r²SCAN predicts that tetragonal ScSF [P42/mmc] has a shear elastic modulus of 50 GPa and a Young's modulus E of 128 GPa. r²SCAN gives tetragonal Ni4Be2Zn2Si [I4mm] a shear elastic modulus of 64 GPa and a Young's modulus E of 170 GPa. r2SCAN+rVV10 gives cubic Mg3HgTe4 [P-43m] a shear elastic modulus of 13 GPa and a Young's modulus E of 35 GPa. r2SCAN+rVV10 gives monoclinic NbKrF7 [P21/c] a shear elastic modulus of 5 GPa and a Young's modulus E of 14 GPa. r2SCAN+U predicts that tetragonal Cu2Mg5NiO8 [P4/mmm] has a shear elastic modulus of 109 GPa and a Young's modulus E of 272 GPa. r2SCAN+rVV10 gives Sr3BeO4 [Pnma] a shear elastic modulus of 56 GPa and a Young's modulus E of 140 GPa. r²SCAN predicts that PbZr3O8 [I-42m] has a shear elastic modulus of 47 GPa and a Young's modulus E of 129 GPa. GGA-PBEsol gives tetragonal CaLaAsTe [P4/mmm] a shear elastic modulus of 33 GPa and a Young's modulus E of 83 GPa. r2SCAN+rVV10 gives antifluorite K2O [Fm-3m] a shear elastic modulus of 16 GPa and a Young's modulus E of 40 GPa. r²SCAN gives Ti11Mo5N15 [P4mm] a shear elastic modulus of 181 GPa and a Young's modulus E of 454 GPa. r²SCAN predicts that rhombohedral KScZr2O2N2 [R3m] has a shear elastic modulus of 95 GPa and a Young's modulus E of 237 GPa. r²SCAN gives tetragonal ThPd3Au4 [P4mm] a shear elastic modulus of 25 GPa and a Young's modulus E of 70 GPa. r²SCAN gives monoclinic PdPt3Sc4O14 [C2/m] a shear elastic modulus of 109 GPa and a Young's modulus E of 278 GPa. r²SCAN predicts that monoclinic Ca2YTh3Sb6 [C2/m] has a shear elastic modulus of 35 GPa and a Young's modulus E of 88 GPa. r2SCAN+rVV10 gives orthorhombic germanium(II) bromide (GeBr2) [Pnma] a shear elastic modulus of 7 GPa and a Young's modulus E of 17 GPa. r2SCAN+rVV10 predicts that orthorhombic Ba2PtGe2Si [Pmm2] has a shear elastic modulus of 33 GPa and a Young's modulus E of 84 GPa.